{"compound": "trigonal WTiN2", "space_group": "P-3m1, trigonal", "system": "neutral N-site vacancy, 36-atom cell, μi = μi(pure element)", "method": "DFT (PBEsol)", "formation energy [eV]": 3.6}
{"compound": "Ga4P3N", "space_group": "P-43m", "system": "neutral N interstitial, 32-atom cell, from the pure elements", "method": "DFT (PBE)", "formation energy [eV]": 1.8}
{"compound": "tungsten disulphide", "system": "neutral S-on-W antisite defect in a sheet, W-rich environment, 36 atoms per supercell", "method": "DFT (PBEsol)", "remark": "doubtful: it includes the strain energy of another functional's geometry", "formation energy [eV]": 7.5}
{"compound": "tetragonal Zr2CN", "space_group": "P4/mmm, tetragonal", "system": "neutral C-on-N antisite defect, 32-atom cell, μi = μi(pure element)", "method": "PET-OMat-S (machine-learned potential)", "formation energy [eV]": 1.8}
{"compound": "orthorhombic HfZrTi2Si8", "space_group": "Amm2, orthorhombic", "system": "neutral Si-site vacancy (site 6 of 6), 36-atom cell, μi = μi(pure element)", "method": "DFT (PBEsol)", "formation energy [eV]": 1.7}
{"compound": "alpha-quartz germanium oxide", "system": "neutral Cu in an interstitial position, Ge-rich environment, 27 atoms per supercell", "method": "revPBE", "remark": "doubtful: it includes the strain energy of another functional's geometry", "formation energy [eV]": 2.6}
{"compound": "Sn2Si5Ge7", "space_group": "Imm2", "system": "neutral H interstitial, 28-atom cell, from the pure elements", "method": "DFT (PBE)", "remark": "doubtful: it includes the strain energy of another functional's geometry", "formation energy [eV]": 1.3}
{"compound": "CaGa2GeTe", "space_group": "P63mc", "system": "neutral O interstitial, 30-atom cell, from the pure elements", "method": "MACE-MPA-0 (machine-learned potential)", "formation energy [eV]": -4.1}
{"compound": "trigonal Al2AsP", "space_group": "P3m1, trigonal", "system": "neutral Al-site vacancy (next to 3 As and 1 P), 32-atom cell, μi = μi(pure element)", "method": "DFT (PBEsol)", "remark": "doubtful: it includes the strain energy of another functional's geometry", "formation energy [eV]": 3.7}
{"compound": "α-stannous oxide", "space_group": "P4/nmm, tetragonal", "system": "neutral Sn-site vacancy, Sn-rich environment, 32 atoms per supercell", "method": "PBE+D3(BJ)", "formation energy [eV]": 2.2}
{"compound": "trigonal Sn2GeSeTe2", "space_group": "P3m1, trigonal", "system": "neutral Sn-on-Se antisite defect, 24-atom cell, μi = μi(pure element)", "method": "MACE-MPA-0 (machine-learned potential)", "formation energy [eV]": 1.2}
{"compound": "trigonal PtSTe", "space_group": "P3m1, trigonal", "system": "neutral Pt-site vacancy, 27-atom cell, μi = μi(pure element)", "method": "r2SCAN meta-GGA", "remark": "doubtful: it includes the strain energy of another functional's geometry", "formation energy [eV]": 2.0}
{"compound": "beta-silicon nitride", "space_group": "P63/m, hexagonal", "system": "neutral native Si interstitial, Si-rich environment, 28 atoms per supercell", "method": "vdW-DF-cx", "remark": "doubtful: it includes the strain energy of another functional's geometry", "formation energy [eV]": 5.7}
{"compound": "monoclinic WMo3STe7", "space_group": "Pm, monoclinic", "system": "neutral Te-site vacancy (site 4 of 7), 48-atom cell, μi = μi(pure element)", "method": "DFT-LDA", "remark": "doubtful: it includes the strain energy of another functional's geometry", "formation energy [eV]": 2.8}
{"compound": "Zn4S3Se", "space_group": "P3m1", "system": "neutral Se vacancy, 32-atom cell, from the pure elements", "method": "PET-OMat-S (machine-learned potential)", "formation energy [eV]": 3.3}
{"compound": "rhombohedral InAlPSb", "space_group": "R3m, rhombohedral", "system": "neutral Sb-site vacancy, 28-atom cell, μi = μi(pure element)", "method": "PET-OMAD-S (machine-learned potential)", "formation energy [eV]": 0.2}
{"compound": "InAl2P2As", "space_group": "P3m1", "system": "neutral As vacancy, 24-atom cell, from the pure elements", "method": "rSCAN", "remark": "doubtful: it includes the strain energy of another functional's geometry", "formation energy [eV]": 2.3}
{"compound": "orthorhombic LiCr3O8", "space_group": "Pnnm, orthorhombic", "system": "neutral native O interstitial, 48-atom cell, μi = μi(pure element)", "method": "DFT (PBEsol)", "remark": "not the ground state", "formation energy [eV]": 1.4}
{"compound": "hexagonal HfZrN2", "space_group": "P-6m2, hexagonal", "system": "neutral N-site vacancy, 36-atom cell, μi = μi(pure element)", "method": "DFT (PBEsol)", "formation energy [eV]": 3.7}
{"compound": "α-tin", "system": "neutral single vacancy, 32-atom cell, μi = μi(pure element)", "experimental value": "Sn (I41/amd): vacancy formation energy 0.51 eV (assignment to single vacancy uncertain)", "method": "r2SCAN meta-GGA", "remark": "doubtful", "formation energy [eV]": 2.4}
{"compound": "Ba2SrTi3O9", "space_group": "Pmm2", "system": "neutral O vacancy (site 5 of 6), 30-atom cell, from the pure elements", "method": "optB88-vdW", "remark": "doubtful: it includes the strain energy of another functional's geometry", "formation energy [eV]": 6.4}
{"compound": "tetragonal Sc2O2Se", "space_group": "I4/mmm, tetragonal", "system": "neutral O-site vacancy, 25-atom cell, μi = μi(pure element)", "method": "DFT (PBEsol)", "formation energy [eV]": 5.7}
{"compound": "ZrSiS", "space_group": "Cmme", "system": "neutral Si-on-S antisite, under +1.6% of biaxial strain in the (110) plane, 24-atom cell, from the pure elements", "method": "DFT (PBE)", "remark": "doubtful: it includes the strain energy of another functional's geometry", "formation energy [eV]": 2.8}
{"compound": "hexagonal Ru5Pt", "space_group": "P-6m2, hexagonal", "system": "neutral Ru-site vacancy (site 2 of 3), +1.5% biaxial (0001) strain, 24-atom supercell, Ru-rich conditions", "method": "DFT (PBEsol)", "remark": "doubtful: it includes the strain energy of another functional's geometry", "formation energy [eV]": 3.7}
{"compound": "orthorhombic Hf2SnSiO8", "space_group": "Cmm2, orthorhombic", "system": "neutral O-site vacancy (site 2 of 4), 24-atom cell, μi = μi(pure element)", "method": "DFT (PBE)", "formation energy [eV]": 4.4}
{"compound": "trigonal PtCuAl3", "space_group": "P-3m1, trigonal", "system": "neutral native Pt interstitial, 30-atom cell, μi = μi(pure element)", "method": "SevenNet-0 (machine-learned potential)", "formation energy [eV]": -1.6}
{"compound": "zinc-blende silicon carbide", "system": "neutral C-site vacancy, Si-rich environment, 54 atoms per supercell", "method": "DFT (PBE)", "formation energy [eV]": 3.9}
{"compound": "rhombohedral PtNiTe2", "space_group": "R3m, rhombohedral", "system": "neutral Pt-site vacancy, (0001) biaxial strain ε = +1.5%, 28-atom cell, relative to the pure elements", "method": "DFT (PBE)", "remark": "doubtful: it includes the strain energy of another functional's geometry", "formation energy [eV]": 1.0}
{"compound": "monoclinic Ga3As2Sb", "space_group": "Cm, monoclinic", "system": "neutral Ga-site vacancy (site 1 of 6), 36-atom cell, μi = μi(pure element)", "method": "SevenNet-l3i5 (machine-learned potential)", "formation energy [eV]": 1.9}
{"compound": "monoclinic InGa2AlO6", "space_group": "Cm, monoclinic", "system": "neutral In-on-Ga antisite defect (4-fold site), 30-atom cell, μi = μi(pure element)", "method": "DFT (PBE)", "formation energy [eV]": 1.7}
{"compound": "tetragonal NaMnAs", "space_group": "P4/nmm, tetragonal", "system": "neutral As-on-Mn antisite defect, 24-atom cell, μi = μi(pure element)", "method": "DFT (PBE)", "formation energy [eV]": 1.7}
{"compound": "orthorhombic HfTiN2", "space_group": "Pmmn, orthorhombic", "system": "neutral N-site vacancy (next to 2 Hf and 4 Ti), 32-atom cell, μi = μi(pure element)", "method": "DFT (PBEsol)", "formation energy [eV]": 3.3}